DFT results

HSE06 hybrid DFT predicts that Fe_Ga-Ca_Ga in beta-Ga2O3 (space group C2/m) (charge -1, spin 5/2, on the Ga site with 6 O at a mean 2.00 Å and the Ga site with 6 O at a mean 2.00 Å, about C1 symmetry, nucleus: O with 2 Ga at 1.82 to 1.92 Å and 1 Fe at 1.98 Å, 1.98 Å from the atom with the most spin) has a smallest-magnitude principal value of the ¹⁷O hyperfine tensor of -9.44 MHz, an intermediate-magnitude principal value of the ¹⁷O hyperfine tensor of -12.2 MHz, a ¹⁷O principal hyperfine coupling constant (largest in magnitude) of -18.6 MHz and a core contribution to the ¹⁷O Fermi contact term of 3.11 MHz. HSE06 hybrid DFT gives O_i-W_Hf in ordered Hf0.5Zr0.5O2 (space group Pc) (polar orthorhombic phase, Hf and Zr in alternate (001) planes, charge -1, spin 1/2, about C1 symmetry, nucleus: O with 1 W at 2.10 Å, 2 Zr at 2.22 to 2.38 Å and 1 Hf at 2.31 Å, 2.1 Å from the atom with the most spin) a smallest-magnitude principal value of the ¹⁷O hyperfine tensor of 5.53 MHz, an intermediate-magnitude principal value of the ¹⁷O hyperfine tensor of 6.21 MHz, a ¹⁷O principal hyperfine coupling constant (largest in magnitude) of -9.98 MHz and a core contribution to the ¹⁷O Fermi contact term of 2.37 MHz. HSE06 hybrid DFT gives Zn_Al-F_O in α-Al2O3 (charge +1, spin 1/2, about C1 symmetry, nucleus: O with 3 Al at 1.88 to 1.89 Å and 1 Zn at 2.17 Å, 2.57 Å from the atom with the most spin) a smallest-magnitude principal value of the ¹⁷O hyperfine tensor of -1.00 MHz, an intermediate-magnitude principal value of the ¹⁷O hyperfine tensor of -1.36 MHz, a ¹⁷O principal hyperfine coupling constant (largest in magnitude) of -28.4 MHz and a core contribution to the ¹⁷O Fermi contact term of 7.38 MHz. HSE06 hybrid DFT gives a vanadium dopant on a hafnium site in m-HfO2 (charge -2, spin 3/2, about C1 symmetry, nucleus: O with 2 Hf at 1.98 to 2.06 Å and 1 V at 2.15 Å, 2.15 Å from the atom with the most spin) a smallest-magnitude principal value of the ¹⁷O hyperfine tensor of 2.46 MHz, an intermediate-magnitude principal value of the ¹⁷O hyperfine tensor of 3.02 MHz, a ¹⁷O principal hyperfine coupling constant (largest in magnitude) of 3.31 MHz and a core contribution to the ¹⁷O Fermi contact term of -0.03 MHz. HSE06 hybrid DFT predicts that a Mn_Hf center in hafnon (HfO4Si) (charge 0, spin 3/2, about C2v symmetry, nucleus: O with 1 Si at 1.65 Å, 1 Mn at 1.92 Å and 1 Hf at 2.37 Å, 1.92 Å from the atom with the most spin, mean of 2 alike) has a smallest-magnitude principal value of the ¹⁷O hyperfine tensor of 1.14 MHz, an intermediate-magnitude principal value of the ¹⁷O hyperfine tensor of -1.94 MHz, a ¹⁷O principal hyperfine coupling constant (largest in magnitude) of 9.16 MHz and a core contribution to the ¹⁷O Fermi contact term of -0.62 MHz. HSE06 hybrid DFT predicts that a Fe_La center in hexagonal La2O3 (charge +2, spin 7/2, about Cs symmetry, nucleus: O with 5 La at 2.64 to 2.78 Å and 3 O at 2.66 to 3.02 Å, 3.28 Å from the atom with the most spin, mean of 2 alike) has a smallest-magnitude principal value of the ¹⁷O hyperfine tensor of 10.6 MHz, an intermediate-magnitude principal value of the ¹⁷O hyperfine tensor of 10.8 MHz, a ¹⁷O principal hyperfine coupling constant (largest in magnitude) of -41.1 MHz and a core contribution to the ¹⁷O Fermi contact term of 14.9 MHz. HSE06 hybrid DFT predicts that Ti on Mg's site next to interstitial H in MgO (space group Fm-3m) (charge 0, spin 1/2, about Cs symmetry, nucleus: O with 5 Mg at 2.00 to 2.25 Å, 1 H at 2.01 Å and 1 Ti at 2.18 Å, 2.18 Å from the atom with the most spin) has a smallest-magnitude principal value of the ¹⁷O hyperfine tensor of -4.88 MHz, an intermediate-magnitude principal value of the ¹⁷O hyperfine tensor of 7.46 MHz, a ¹⁷O principal hyperfine coupling constant (largest in magnitude) of 11.4 MHz and a core contribution to the ¹⁷O Fermi contact term of 1.56 MHz. HSE06 hybrid DFT predicts that an Ir_Zr center in monoclinic O2Zr (charge -2, spin 1/2, about C1 symmetry, nucleus: O with 3 Zr at 2.05 to 2.14 Å, 3.11 Å from the atom with the most spin) (remark: this charge is never the stable one) has a smallest-magnitude principal value of the ¹⁷O hyperfine tensor of -1.98 MHz, an intermediate-magnitude principal value of the ¹⁷O hyperfine tensor of -2.03 MHz, a ¹⁷O principal hyperfine coupling constant (largest in magnitude) of -4.61 MHz and a core contribution to the ¹⁷O Fermi contact term of 0.43 MHz.